Simulation summary

Within r2SCAN, SrCaO4 [P2/c] is found to have a direction-averaged hole mass mh (harmonic mean) of 1.590 mₑ, a largest normal-mode wavenumber at the simulation cell's Brillouin-zone center of 888.1 cm-1 and an E_mix (ref. SrO2 and CaO2, both C2/c) of 13.74 meV atom⁻¹. Within r2SCAN, In2Ga2Al3P7 [R3m] is found to have a direction-averaged hole mass mh (harmonic mean) of 0.334 mₑ.